First-principles data

vdW-DF2 gives tin at the antimony position in Rb3SbF6 in R3 (1-in-4 replacement) a net spin moment of the cell of 1 μB and a largest spin moment on one atom of 0.380 μB.